We ran PBEsol on Er-doped wurtzite GaN with Er on 41.7% of cation sites (stress-free, one quasi-random Ga28Er20N48 cell, uniform polarization reversal through the layered hexagonal structure) (remark: not checked against measurements) and found that its polarization reversal barrier is 166.3 meV per formula unit, its energy difference between the reversed and initial states at fixed dopant positions is -6.6 meV per formula unit and its switched charge density along c divided by two (Ps) is 102.9 μC cm⁻².